| Formula | Symmetry | Method | Remark | Formation enthalpy [eV/atom] |
|---|---|---|---|---|
| Y2Fe2Ga | Immm | HSE06 | doubtful | -0.17 |